Computed values

r²SCAN+rVV10//rev-vdW-DF2 run on Pt(CH3)(CO)2(ads) on PtSi(011) (b < a < c setting) with outermost Si layer (remark: the same calculation in rev-vdW-DF2 missed its lab check) finished: formation energy (against Pt(s), CH4(g), H2O(g) and H2(g)) = 4.48 eV